DFT (r2SCAN) predicts that a substrate-free layer, 0.61 nm thick, parallel to the (111) plane of cubic CoSi₂ [Fm-3m, cubic] (6 atomic layers, Si termination top and bottom, bulk-truncated d12(Si–Co) = 0.77 Å, ordered F adatoms (8.2 nm⁻²) on the top face only, 300 K, I ∥ [10-1]) (remark: not checked against measurements) has a conductance per unit width in the ballistic limit (Fermi energy shifted by +0.2 eV) of 3.90 G₀/nm.
DFT (r2SCAN) predicts that a substrate-free layer, 2.25 nm thick, parallel to the (100) plane of cubic HfN [Fm-3m, cubic] (at 300 K, for charge transport in the [011] direction in a slab of 10 atomic planes) (remark: not checked against measurements) has a conductance per unit width in the ballistic limit (Fermi energy shifted by -0.2 eV) of 28.6 G₀/nm, a conductance per unit width in the ballistic limit (Fermi energy shifted by -0.1 eV) of 28.6 G₀/nm, a conductance per unit width in the ballistic limit (Fermi energy shifted by +0.1 eV) of 30.8 G₀/nm and a conductance per unit width in the ballistic limit (Fermi energy shifted by +0.2 eV) of 30.4 G₀/nm.